Calculations on one Xe atom in organosilica glass (SiCOH) with Si:CH3 = 3:1 (model composition Si₃₀C₁₀O₅₅H₃₀) (at one cell's lowest site, centred 2.61 Å from the nearest atom of the undisturbed glass, closest contact Xe to H 2.98 Å) with r2SCAN+rVV10 (remark: not checked against measurements; the glass is a bond-switching model) yield a solution energy (from the free gas, negative if bound) of -0.26 eV and a zero-point correction to the solution energy of 0.01 eV. Calculations on one NO molecule in densified glassy SiO₂ (at one cell's lowest site, centred 2.82 Å from the nearest atom of the undisturbed glass, closest contact N to O 2.65 Å) with r2SCAN+rVV10 (remark: not checked against measurements; the glass is a bond-switching model; the search can miss sites where the gas takes an electron or reacts) yield a solution energy (from the free gas, negative if bound) of -0.19 eV and a zero-point correction to the solution energy of 0.04 eV. Calculations on interstitial Ir in a-SiN:H with 20 at.% H (charge +3, Fermi level at mid-gap, mean over cells' lowest sites) with PBEsol on r2SCAN geometries (remark: not checked against measurements; the glass is a bond-switching model; the glass settled further in some cells) yield a solution energy (against bulk Ir) of 5.84 eV and a solution energy (against a free Ir atom) of -2.53 eV. With r2SCAN+rVV10 on r2SCAN geometries, we obtain for interstitial Ga in a-SiCN:H with 39 at.% H (charge +3, Fermi level at mid-gap, mean over cells' lowest sites) (remark: not checked against measurements; the glass is a bond-switching model; the glass settled further in some cells) a solution energy (against bulk Ga) of 6.20 eV and a solution energy (against a free Ga atom) of 3.17 eV.